First-principles data

* RhSbSe (Pca21): r²SCAN energy above hull (E_hull) 0.0 meV atom⁻¹, atomization energy per atom 4.14 eV per atom, ρ_calc 8.36 g cm⁻³, energy of formation including the spin-orbit interaction -0.635 eV per atom; vs lab value: RhSbSe (pyrite type, P213): density = 8.56 g/cm³ (298 K, ordered, X-ray density)
* Ru2MgO6 (P42/mnm): r2SCAN shifted to the HSE06 gap ordinary index n_o at 589 nm (E ⊥ c) 3.34, refractive index n in the crystallographic c direction at λ = 589 nm 4.81
* Ag2HgSiSe2S2 (C2): GW (G₀W₀@r2SCAN) theoretical smallest direct gap 1.48 eV, VBM quasiparticle weight Z 0.75, quasiparticle weight at the conduction band minimum 0.78, theoretical band gap including spin-orbit coupling 1.31 eV, theoretical spin-orbit-corrected direct band-gap energy 1.44 eV
* FrGeF5 (Imma): r²SCAN 4s-projected electron count per Ge site in the occupied bands 0.5, occupied Ge 4s band center relative to the valence band maximum -6.74 eV, 4p-projected electron count per Ge site in the occupied bands 0.7, occupied Ge 4p band center relative to the valence band maximum -3.70 eV, 2p-projected electron count per F site in the occupied bands 5.6, occupied F 2p band center relative to the valence band maximum -1.68 eV